DFT results

rev-vdW-DF2//r2SCAN+rVV10 predicts that the reaction Ru(tmm)(CO)3 → Ru(tmm)(CO)2* + CO* (Ru(tmm)(CO)3 = tricarbonyl(trimethylenemethane)ruthenium) at a full inhibitor layer of bis(dimethylamino)dimethylsilane (bound by SiMe2(NMe2)2 → SiC4H12N* + C2H6N*; 1.1 per nm²) on bare TiN(100) (1.78 nm² cell) (remark: not checked against measurements) has a reaction energy with the products still adsorbed, referenced to the separated reactants of 0.48 eV.
HSE predicts that an Au-on-Si substitution in β-Si3N4 [P63/m, no. 176] (total magnetization (μB): 0 for q = -1, 1 for q = -2, metastable minimum for q = -2) (remark: the spin is unsure; such values missed their lab check) has a spectral width of the emission at T = 0 K (e⁻ capture, initial q = -1) of 0.49 eV and an emission FWHM at 0 K for hole capture in charge state -2 of 0.48 eV.
LAK predicts that YNi2B2C [I4/mmm, no. 139] (relaxed using the r2SCAN functional) has a ballistic conductance per unit area across the (001) plane of 0.676 ×10¹⁵ S/m², a ballistic conductance per unit area across the (100) plane of 0.749 ×10¹⁵ S/m², a ballistic conductance per unit area across the (110) plane of 0.802 ×10¹⁵ S/m², a ballistic conductance per unit area across the (101) plane of 0.754 ×10¹⁵ S/m² and a ballistic conductance per unit area across the (111) plane of 0.792 ×10¹⁵ S/m².
DD-PBE0 predicts that vacant O site in amorphous In–Ga–Zn oxide (In:Ga:Zn = 3:1:1) (mean over sites, EF = Ec, versus ½O2) (remark: a learned potential made the glass; not checked against measurements) has a defect formation energy, q = +2 of 3.36 eV.
r2SCAN+rVV10 gives tricarbonyl(trimethylenemethane)ruthenium adsorbed on clean Pt(111) (in-plane cell area 1.07 nm²) (remark: its electronic state is in doubt; the adsorbed molecule has a nearly broken bond) an adsorption energy of the intact molecule, negative when bound of -3.96 eV.
r2SCAN+rVV10 predicts that Pca2₁ HfO2 with 12.5% Sc on cation sites, compensated by vacancies on 3.12% of O sites ((111) film, in-plane biaxial strain 0%, a single quasi-random Hf28Sc4O62 configuration) has a volume per cation site of 33.15 Å3, an average anion off-centring along the polar direction, relative to the fluorite sites of 0.243 Å and a σ∥ (mean in-plane stress, tensile positive) of 0.7 GPa.
HSE06 ΔSCF on r2SCAN+rVV10 geometries predicts that a surface Si atom (bonded to 4 O, and to O of the adsorbate; 1.0 Å below the adsorbate-free surface's top heavy atom) beside intact adsorbed H2O on dehydrated a-SiO2 surface carrying free OH groups (1.4 per nm²) alongside strained, exposed Si atoms (surface coverage 0.69 nm⁻²) (remark: its lab check passed, but had no case like this; one small patch, and a learned potential made the glass; the surface is metastable, as it has a lower form; at best metastable, as a reacted form is lower) has a Si 2p3/2 binding energy (referenced to the vacuum level of the adsorbate-free surface, calibrated to one measured line) of 109.54 eV and a Si 2p3/2 chemical shift referenced to the substrate's own Si 2p3/2 line of 0.69 eV.
ωB97M-V//ωB97X-D3(BJ) gives Mo(OH)⁻ formation by gas-phase elimination of atomic F from MoF(OH)⁻ (remark: not checked against measurements; a ground state's spin is unsure) a fragmentation energy at 0 K of 5.55 eV.
PBE0-D3(BJ)//ωB97X-D3(BJ) gives the dissociation of gas-phase BrNO on electron capture into neutral O and a loose fragment complex of overall formula NBr⁻ (remark: not checked against measurements) a 0 K thermochemical threshold energy of 4.30 eV.
HSE06 on r2SCAN+rVV10 geometries predicts that an unsupported 7-cation-layer slab model of the rutile (P42/mnm) GeO2 (001) surface (uncovered surfaces) (remark: this method missed its lab check; the k-mesh can miss a band edge) has an E_vac − E_VBM(bulk) averaged over both surfaces of 8.08 eV.
DD-r2SCAN predicts that a defect pair of an O-on-N substitution and H in an interstitial position in cubic BN (lowest-energy configuration for each charge state) (remark: the pair may not be bound; not checked against measurements) has an E(2+/0) - E_VBM of 2.91 eV, a rate of change with pressure of ET − EV for the (+2/0) level of -1 meV/GPa and a d(EC − ET)/dp, +2/0 level of 5 meV/GPa.
r2SCAN+rVV10 predicts that the reaction SiHCl3(g) → SiHCl2* + Cl* (dissociative adsorption) at the two atoms of one dimer (bare Si and bare Si) on otherwise H-covered Si(001)-2×1, with one Ga atom in the nearest like top site that isn't bonded to the site (no H on Ga, 2.36 nm² cell) (remark: not checked against measurements) has an adsorption energy prior to reaction, negative for binding of -0.48 eV and a product energy referenced to the separated reactants of -2.44 eV.